DFT results

| formula | symmetry | theory | result |
|---|---|---|---|
| orthorhombic CrO₄Sc | C222₁, no. 20 | r2SCAN+U | site moments (Cr) 0.78 μB |
| orthorhombic CsGaS₃Yb | Cmcm, no. 63 | r2SCAN+rVV10 | site moments (Yb) 0.16 μB |
| triclinic C₁₄H₁₈CuMo₄N₁₀O₁₃ | P1̄, no. 2 | r2SCAN+rVV10 | site moments (Cu) 0.69 μB |
| MnNpBr6 | R-3 | r2SCAN+U | site moments (Mn) 4.56 μB; site moments (Np) 3.06 μB |
| Ni2IrGa | F-43m | r²SCAN | site moments (Ir) 0.25 μB |
| monoclinic PtSr₆Zn₂ | P2₁/c, no. 14 | r²SCAN | site moments (Zn) 0.09 μB |
| orthorhombic Rh₅VZr₆ | Immm, no. 71 | r²SCAN | site moments (V) 2.09 μB |
| monoclinic Fe₃Pd₆Pt | P2₁/m, no. 11 | r²SCAN | site moments (Pt) 0.28 μB |
| SnNb2F11 | Ibam | r²SCAN | site moments (Nb) 0.24 μB |
| Sc2Bi | I4/mmm | r²SCAN | site moments (Bi) -0.04 μB |
| tetragonal Ag₃CoY₄ | P4/mmm, no. 123 | r²SCAN | site moments (Co) 1.60 μB |
| monoclinic Al₃EuLaO₇ | P2₁, no. 4 | r²SCAN | site moments (Eu) 6.74 μB |